r²SCAN run on ZnHfN2 (Pna21) finished: total magnetic moment per atom = 0.00 μB per atom
r²SCAN+U run on tetragonal FeMo₂O₄ (I4₁/amd) (remark: the magnetic order is undecided) finished: maximum on-site magnetic moment = 3.37 Bohr magnetons, μ_0M = 0.00 T